VPt2S6 [R-3], ferromagnetic (10-10) planes stacked antiferromagnetically; DFT-r2SCAN (remark: doubtful: it includes the strain energy of another functional's geometry); energy relative to the solution obtained from ferromagnetic initial spins -64.20 meV per V atom